compound & symmetry & case & theory & calculated band gap [eV] & lab value \\
\hline
Zn₂LuSbO₆ & R3 & - & HSE06 & 4.04 & - \\
Mn₂Mg₂S₃Se & Cm & uniaxial [001] strain of +3% & HSE06 & 2.98 & - \\
SnZnTi & P6₃/mmc & - & LDA & 0.00 & - \\
SnHg₄Te₄Se & Cm & - & HSE06 & 0.82 & - \\
ZnAg₂SiSeTe₃ & Cm & - & HSE06 & 0.97 & - \\
Y₄H₁₁F & Cm & - & LDA & 0.00 & - \\
Ca₅SrTe₆ & C2/m & - & DD-r2SCANH & 2.78 & - \\
2H-AlP & - & (0001) plane strained biaxially by -0.75% & LDA & 1.81 & unstrained AlP (F-43m): band gap 2.45 eV (300 K) \\